Simulation summary

## F-terminated amorphous Al$_2$O$_3$ (7.2 F nm⁻²), surface Al atom (bonded to F and 3 O; 1.6 Å below the adsorbate-free surface's top heavy atom) beside intact adsorbed HCl, 0.90 nm⁻² coverage
HSE06 ΔSCF on r2SCAN+rVV10 geometries results
remark: its lab check passed, but had no case like this; one small patch, and a learned potential made the glass; the surface is metastable, as it has a lower form; a bond of the surface opens
ΔBE(Al 2p3/2) vs. the substrate peak: -0.15 eV